| crystal | system | theory | remark | transition level above valence band of amorphous In3GaZn2O8 (+1/-1) [eV] | transition level below conduction band of amorphous In3GaZn2O8 (+1/-1) [eV] | transition level above valence band of amorphous HfO2 (+1/-1) [eV] | transition level below conduction band of amorphous HfO2 (+1/-1) [eV] |
|---|---|---|---|---|---|---|---|
| interstitial H atom in the vicinity of the a-HfO2/a-In3GaZn2O8 interface | 3.6 Å from interface 2 in a-In3GaZn2O8, bonded to 1 O for q = +1 and to 1 In for q = -1 | HSE06 | one site in one model; one charge is only metastable; this method missed its lab check | 3.38 | -1.12 | 3.49 | 2.06 |